When Ca3CdZn2N2As2 (space group Pm) is calculated with r2SCAN meta-GGA, the hole mass (harmonic mean over directions) is 0.151 m_e. When a sheet of LuOBr (space group R-3m) (2 layers) is calculated with optB88-vdW, the hole mass (harmonic mean over directions) is 1.238 m_e. When LaMnSbO6 (space group P312) is calculated with r2SCAN+rVV10, the hole mass (harmonic mean over directions) is 2.790 m_e and the largest spin moment on one atom is 2.814 μB. We ran r2SCAN meta-GGA on Ba4Si3GeN8 (space group P-4) and found that its hole mass (harmonic mean over directions) is 0.867 m_e and its median energy of the optical transitions is 7.302 eV.